Computed values

compound & system & functional & remark & min E$_{seg}$ vs. substitutional solute in bulk Ir (E$_{seg}$ < 0: segregation favored) [eV] \\
\hline
Ta-doped Σ11 (113)[1-10] symmetric tilt grain boundary in fcc Ir & one impurity atom per 0.86 nm² & DFT-PBEsol & the same calculation in r2SCAN missed its lab check & -0.10 \\